CuFeO3 [#148] | r2SCAN+U+rVV10 | average volume per atom: 9.7 A^3/atom
cobalt tellurite [#62] | r2SCAN | E_form: -1.10 eV atom⁻¹
SiTeS [#12] | HSE06 | calculated E_g^dir: 2.42 eV
barium polonide [#225] | the relaxation of a second structure type (r2SCAN) | calculated E_g^KS(zinc-blende phase) − E_g^KS(initial phase): 0.58 eV | (V_ZB − V_initial)/V_initial: 36.4 %
NaCaAsO4 [#63] | r2SCAN | incompressibility: 81 GPa
half-Heusler ZrRhBi | HSE06 | calculated E_gap: 1.34 eV
Li2InBi [#225] | r2SCAN+rVV10 | average volume per atom: 21.7 A^3/atom
cubic magnesium hexafluorozirconate | r2SCAN | volumetric mass density: 3.00 g/cm3 | energy above the convex hull of competing phases: -2 meV atom⁻¹ | energy of cohesion: 5.55 eV atom⁻¹
TiNbIr2 [#123] | PBEsol+DMFT at 600 K with a fixed double counting | spectral weight on magnetic ions normalised to the total at the poorer edge of the DMFT energy gap, assigned 0 if there is no gap or a broad band sets it: 0.00 %
yttrium orthoferrite [#194] | r2SCAN | rigidity modulus: 71 GPa | Young's modulus E: 186 GPa
ZnMnS2 [#156] | r2SCAN+DMFT at 600 K, paramagnetic | largest single-axis instantaneous local moment from dynamical mean-field theory: 4.76 μB | maximum single-axis long-lived local moment of the paramagnetic phase from DMFT: 4.73 μB | E_g (DMFT, paramagnetic): 2.75 eV
ordered Sr0.5Ca0.5H2 [#62] | the RPA on a reaction (on r2SCAN's orbitals) | ΔE_RPA for H2 evolution: 1.90 eV per molecule
ScInS2 [P63/mmc] | r2SCAN | ion-clamped dielectric constant (r²SCAN): 9.67
KLi2As [#59] | HSE06 | calculated E_g^dir: 1.37 eV
CuAlTeS [#24] | r2SCAN+rVV10 | O2 mass uptake (step 1): 1.3 %
cubic aluminum phosphide | diffusion Monte Carlo on cohesion (with LDA's fixed nodes, against r2SCAN) | DMC correction to E_coh: -0.04 eV atom⁻¹
MgAl2Ge2 [P-3m1] | r2SCAN | magnetization M: 0.00 Bohr magnetons per atom
KBiO2 [C2/c] | r2SCAN | E_form: -1.50 eV atom⁻¹
InGeSe [#166] | HSE06 | calculated E_gap: 0.69 eV
2H delafossite silver aluminate (10-10) surface | r2SCAN+rVV10 | ionization energy: 5.38 eV
chalcopyrite cadmium silicon arsenide [#122] | r2SCAN+rVV10 | rigidity modulus: 34 GPa | Young's modulus E: 89 GPa
InGeSe3 [#148] | r2SCAN+rVV10 | incompressibility: 32 GPa
CuNiGe2O6 [#2] | r2SCAN | volumetric mass density: 5.58 g/cm3 | energy above the convex hull of competing phases: 97 meV atom⁻¹ | energy of cohesion: 4.74 eV atom⁻¹
Rb2LiScF6 [#225] | HSE06 | calculated E_gap: 9.39 eV